Crystal & Symmetry & Case & Functional & Lowest ω$_{opt}$(Γ) (< 0 if imaginary) [cm⁻¹] \\
\hline
TiRu2Al & P4/mmm & +2% uniaxial strain along [001] & PBEsol & 156.2 \\